Calculated properties

Br substituting for Se in a sheet of Mo2S2SeTe (1 in 6) was studied in HSE (remark: doubtful), where its ionization potential (IP) equals 4.39 eV.

SnPt₄ (Imma, no. 74) was studied in r²SCAN, where its calculated band gap E_g equals 0.00 eV.